According to GGA-PBEsol, Be4Mg3S3Te4 (#160) has an orientationally averaged effective hole mass (harmonic average) of 0.446 m_e. According to r2SCAN meta-GGA, Cd4Te3Se (#215) has an orientationally averaged effective hole mass (harmonic average) of 0.206 m_e. According to HSE06+D3(BJ), C18H12N2O2 (#5) (remark: doubtful) has an orientationally averaged effective hole mass (harmonic average) of 4.436 m_e. At the r2SCAN+rVV10 level, SnGe3Se2Te2 (#160) (-1.5% [1-100] uniaxial strain) shows an orientationally averaged effective hole mass (harmonic average) of 0.178 m_e, an E_strain of 1.245 meV per atom and a uniaxial stress (tension positive) of -0.979 GPa. According to GGA-PBEsol, SnPbSrO4 (#63) (remark: doubtful) has an orientationally averaged effective hole mass (harmonic average) of 1.234 m_e. According to r2SCAN meta-GGA, RhLuLiSb (#216) (at the lattice parameters of LiScRhSb) has an orientationally averaged effective hole mass (harmonic average) of 0.262 m_e, a G_Hill of 70.14 GPa, a Young's modulus (Voigt–Reuss–Hill average) of 180.8 GPa, an elastic stiffness c11 of 204.8 GPa and an elastic stiffness c12 of 111.4 GPa. According to r2SCAN+D4, ZnAs2Te (#160) (+1% biaxial strain in (0001), no Poisson relaxation) has an orientationally averaged effective hole mass (harmonic average) of 0.276 m_e, an E_strain of 1.890 meV per atom and an average in-plane stress (σ_xx + σ_yy)/2 (tensile > 0) of 1.275 GPa. At the rVV10 level, C12H12N2Te2 (P-1) (at 2 GPa) shows an orientationally averaged effective hole mass (harmonic average) of 0.814 m_e. According to r2SCAN+D3(BJ), CIn4Cl6O (#160) (remark: doubtful) has an orientationally averaged effective hole mass (harmonic average) of 1.053 m_e. According to rVV10, C10H24P2O4 (C2/m) (+2% uniaxial strain along [001], other dimensions held) (remark: doubtful) has an orientationally averaged effective hole mass (harmonic average) of 3.101 m_e. At the rMS-RPBEl level, Pb2BaTe3 (#164) (+1% biaxial strain in (0001), no Poisson relaxation) shows an orientationally averaged effective hole mass (harmonic average) of 0.379 m_e, an E_strain of 1.513 meV per atom and an average in-plane stress (σ_xx + σ_yy)/2 (tensile > 0) of 0.704 GPa. At the TPSS level, Sn2PbBaO6 (#25) (under biaxial strain of -3% in the (010) plane) shows an orientationally averaged effective hole mass (harmonic average) of 1.320 m_e. According to PBEsol+D3(BJ), KCsTeSe (#156) has an orientationally averaged effective hole mass (harmonic average) of 1.851 m_e. At the DFT-LDA level, lonsdaleite silicon (remark: doubtful: the gap is so narrow that the bands may be inverted) shows an orientationally averaged effective hole mass (harmonic average) of 0.267 m_e. Experiment gives Si (phase not stated) a hole mass of 0.16 m_e (smallest effective mass). According to HSE06 hybrid DFT, Si2H2Cl4 (#14) (+1% [001] uniaxial strain) (remark: doubtful) has an orientationally averaged effective hole mass (harmonic average) of 7.169 m_e. At the rMS-RPBEl level, CsInSe (P4/nmm) shows an orientationally averaged effective hole mass (harmonic average) of 1.399 m_e and a median energy of optical excitations of 3.490 eV.